Computed values

Q: What does r2SCAN+rVV10 give for the thallium titanium sulfide Tl₄TiS₄ (space group No. 14)?
A: The ΔEf is -0.83 eV per atom.

Q: What does r2SCAN+rVV10 give for RbSr3Br7 (space group C2/m)?
A: The ΔEf is -2.31 eV per atom.

Q: What does r²SCAN give for the lutetium osmium boride LuOs₃B₂ (space group No. 191)?
A: The ΔEf is -0.37 eV per atom.

Q: What does r2SCAN+U+rVV10 give for the thallium silver copper bromide Tl₂AgCuBr₆ (space group No. 14)?
A: The ΔEf is -0.61 eV per atom.

Q: What does r2SCAN+rVV10 give for the cesium silver copper bromide Cs₂AgCuBr₄ (space group No. 70)?
A: The ΔEf is -1.20 eV per atom.

Q: What does r2SCAN+rVV10 give for C₇H₆N₂O₈ (space group No. 5)?
A: The ΔEf is -0.48 eV per atom.

Q: What does r²SCAN give for Na₃AsF₆ (space group No. 14)?
A: The ΔEf is -2.62 eV per atom.

Task: estimate the r²SCAN result for LaSc2Mg (space group Immm).
Answer: ΔEf 0.04 eV per atom

Task: estimate the r²SCAN result for ZnBeS2 (space group Pmn21).
Answer: ΔEf -1.08 eV per atom

Task: estimate the r²SCAN result for ordered Ba₀.₅Sr₀.₅Pd₂ (space group No. 216).
Answer: ΔEf -0.64 eV per atom

Q: What does r²SCAN give for Ir₃In₄ intermetallic (space group No. 166)?
A: The ΔEf is -0.22 eV per atom.

Q: What does r²SCAN give for the uranium titanium silicide U₂Ti₃Si₄ (space group No. 14)?
A: The ΔEf is -0.65 eV per atom.

Q: What does r²SCAN give for the barium magnesium silver germanide Ba₂MgAg₄Ge₃ (space group No. 115)?
A: The ΔEf is -0.30 eV per atom.

Q: What does r2SCAN+U give for the rubidium nickel palladium oxide Rb₂NiPd₂O₆ (space group No. 12)?
A: The ΔEf is -1.10 eV per atom.

Q: What does r2SCAN+rVV10 give for PtAu2In2Bi2 (space group C2/m)?
A: The ΔEf is -0.23 eV per atom.

Task: estimate the r²SCAN result for the niobium gold nitride Nb₃Au₂N (space group No. 213).
Answer: ΔEf -0.61 eV per atom